DFT results

We ran PBEsol+DMFT on VO₂ [Cmcm] (+2.25% biaxial strain in the (001) plane, other dimensions held) and found that its maximum long-time d-shell magnetic moment in the paramagnetic phase is 1.913 Bohr magnetons and its instantaneous d-shell moment (maximum over sites) is 2.151 Bohr magnetons.
When Ag₂ZnGeS₂Se₂ [Fmm2] is calculated with HSE06 hybrid DFT, the density ρ is 5.107 g cm⁻³, the mean NN distance is 2.372 Å, the a-axis lattice constant is 7.678 Å, the cell length b is 7.920 Å, the c lattice constant is 12.32 Å and the mean distance between the zinc site and the 4 closest atoms is 2.443 Å.
When LiAsO₂ [P2₁/m] is calculated with r2SCAN+D3(BJ), the computed direct band gap is 3.255 eV.
We ran r2SCAN meta-GGA on CuSbTe2 [Amm2] and found that its formation enthalpy is 0.04 eV/atom.
We ran AM05 on 2H-CuAlO₂ (+0.5% biaxial strain in the (10-10) plane) and found that its CBM effective mass is 0.63 m_e.
When Cd2In2O5 [R3m] is calculated with MACE-MPA-0 (machine-learned potential), the C44 is 23.86 GPa, the ν (Hill average) is 0.396, the longitudinal wave velocity of the polycrystalline aggregate is 4.853 km s⁻¹, the polycrystalline transverse sound velocity is 2.015 km s⁻¹ and the Debye temperature from elastic constants is 273.2 K.
When HgSc₄P₄Te [R3m] is calculated with DFT (PBEsol), the formation enthalpy is -1.01 eV/atom.
When Mo₂ZrVSe₈ [Pmm2] is calculated with rVV10, the DOS within ~0.4 eV of EF is 0.583 states/eV per atom, the degree of spin polarisation around EF is -7.07 % and the largest on-site spin moment is 0.582 Bohr magnetons.
When VRhAuZn [I4̄m2] is calculated with DFT (PBEsol), the DOS within ~0.2 eV of EF is 0.845 states/eV per atom, the average vF is 2.069 10⁵ m/s, the degree of spin polarisation around EF is 71.62 % and the largest on-site spin moment is 1.049 Bohr magnetons.
When CuBGe₄N₄ [P4̄3m] is calculated with DFT (PBEsol) (remark: doubtful: two programs disagree under PBEsol), the mean atomic volume is 26.9 Å^3/atom.
We ran r2SCAN meta-GGA on BeCd3S2Se2 [R3m] and found that its computed direct band gap is 1.330 eV.
We ran SevenNet-0 (machine-learned potential) on HfPt2 [I4/mmm] (remark: without LO-TO splitting) and found that its highest Γ-point phonon frequency is 137 cm-1.
We ran r2SCAN meta-GGA on ordered Mg₀.₂Hg₀.₄Zn₀.₄S [C222₁] and found that its a-axis lattice constant is 5.635 Å, its cell length b is 28.49 Å, its c lattice constant is 5.640 Å, its density ρ is 5.256 g cm⁻³ and its mean NN distance is 2.417 Å.
When TiTaPt₂AlCu₃ [Pmm2] (-3% biaxial strain in the (001) plane) is calculated with r2SCAN meta-GGA, the a-axis lattice constant is 3.744 Å, the cell length b is 3.789 Å, the c lattice constant is 7.924 Å, the density ρ is 12.36 g cm⁻³, the mean NN distance is 2.599 Å and the shortest Al nearest-neighbour distance is 2.569 Å.
When Sc₃Ir₂Ag₃ [P6̄2m] is calculated with MS-PBEl, the DOS within ~0.2 eV of EF is 0.436 states/eV per atom.
When Ag₃Cu₂NiIn₂ [R3m] (at 15 GPa) is calculated with r2SCAN meta-GGA, the relative change in volume ΔV/V0 is -9.595 %.